Simulation summary

trigonal Pb3STe2 (P-3m1, no. 164) | PBEsol | elastic Debye temperature: 195.4 K
LiScHfCoCu2Al3 (Pm) | r2SCAN | elastic Debye temperature: 377.4 K